DFT results

Compound; Symmetry; Case; Method; Result
CuO2; Cmcm; -; r²SCAN+D3(BJ); density of states N(E) averaged over approximately EF ± 0.2 eV 0.963 states/eV per atom
TiZrTaSe6; P3m1; biaxial ε∥ = -1.5%, (0001) plane; r²SCAN+rVV10; "density of states N(E) averaged over approximately EF ± 0.2 eV 0.356 states/eV per atom; strain energy 4.641 meV atom⁻¹; average in-plane normal stress (+ tensile, − compressive) -2.186 GPa"
PdNiGe2; P4mm; -; DFT-HSE06; "density of states N(E) averaged over approximately EF ± 0.2 eV 0.218 states/eV per atom; average band velocity magnitude at EF 8.778 10⁵ m/s"
Si7C; Pm; at 10 gigapascals; revTPSS; density of states N(E) averaged over approximately EF ± 0.2 eV 0.110 states/eV per atom